Q: What does LAK on r2SCAN geometries give for a Ga atom (bonded to 4 O; 3.59 Å from the defect) at an O vacancy (charge 0; the missing O was bonded to 2 In and 2 Zn; nearest metals In at 1.7 Å, Zn at 2.1 Å, In at 2.2 Å, Zn at 2.6 Å and Ga at 3.2 Å) in amorphous mixed oxide of indium, gallium and zinc in the atomic proportions 3:1:1 (remark: such values missed their lab check; a learned potential made the glass)?
A: The quadrupole coupling C_Q of ⁷¹Ga is 12.2 MHz.

Q: What does r²SCAN give for a Ga atom (bonded to 4 O; to 5 O without the defect; 3.01 Å from the defect) at an O vacancy holding one H (charge +1; as H on metal; the missing O was bonded to 1 Ga and 3 Zn; nearest metals Zn at 1.8 Å, Zn at 1.9 Å, Zn at 2.6 Å, Ga at 3.0 Å and In at 3.4 Å) in InGaZnO4 in the amorphous phase (remark: such values missed their lab check; a learned potential made the glass)?
A: The quadrupole coupling C_Q of ⁷¹Ga is -23.0 MHz and the field-gradient asymmetry η is 0.72.

Q: What does HSE06 on r2SCAN geometries give for a Ga atom (bonded to 4 O at 1.84 to 1.89 Å) in amorphous mixed oxide of indium, gallium and zinc in the atomic proportions 1:2:1 (quenched, defect-free, sample ID 2) (remark: such values missed their lab check; a learned potential made the glass)?
A: The quadrupole coupling C_Q of ⁷¹Ga is 13.7 MHz.

Q: What does HSE06 on r2SCAN geometries give for a Ga atom (bonded to 4 O; to 5 O without the defect; 1.93 Å from the defect) at an O vacancy (charge 0; the missing O was bonded to 3 Ga; nearest metals Ga at 1.3 Å, Ga at 1.8 Å, Ga at 1.9 Å, Ga at 3.2 Å and Ga at 3.4 Å) in Ga2O3 in the amorphous phase (remark: such values missed their lab check; a learned potential made the glass; includes a lasting rearrangement of the glass)?
A: The quadrupole coupling C_Q of ⁷¹Ga is 41.2 MHz.

Q: What does HSE06 on r2SCAN geometries give for a Ga atom (bonded to 4 O; 2.39 Å from the defect) at an O vacancy (charge +2; the missing O was bonded to 3 Ga and 1 Zn; nearest metals Ga at 1.9 Å, Zn at 2.4 Å, Ga at 2.4 Å, Ga at 2.5 Å and Ga at 3.2 Å) in amorphous ternary oxide containing gallium and zinc in a mole ratio of 5 to 1 (remark: such values missed their lab check; a learned potential made the glass)?
A: The quadrupole coupling C_Q of ⁷¹Ga is -13.8 MHz.

Q: What does LAK on r2SCAN geometries give for a Ga atom (bonded to 5 O; 3.56 Å from the defect) at an O vacancy (charge +2; the missing O was bonded to 1 In and 2 Ga; nearest metals In at 2.1 Å, Ga at 2.3 Å, Ga at 2.5 Å, Ga at 2.6 Å and Ga at 3.5 Å) in amorphous mixed oxide of indium, gallium and zinc in the atomic proportions 2:3:1 (remark: such values missed their lab check; a learned potential made the glass)?
A: The quadrupole coupling C_Q of ⁷¹Ga is 14.5 MHz.

Task: estimate the r²SCAN result for a Ga atom (bonded to 4 O at 1.82 to 1.93 Å) in amorphous In-Ga-Zn oxide (In:Ga:Zn = 1:4:1) (defect-free, quenched sample 2) (remark: such values missed their lab check; a learned potential made the glass; the sign means little, as η is near 1).
Answer: quadrupole coupling C_Q of ⁷¹Ga -22.5 MHz and field-gradient asymmetry η 0.90

Task: estimate the r2SCAN with semicore states result for a Ga atom (bonded to 4 O at 1.83 to 1.87 Å) in amorphous mixed oxide of indium, gallium and zinc in the atomic proportions 2:2:1 (quenched, defect-free, sample ID 7) (remark: such values missed their lab check; a learned potential made the glass).
Answer: quadrupole coupling C_Q of ⁷¹Ga -8.7 MHz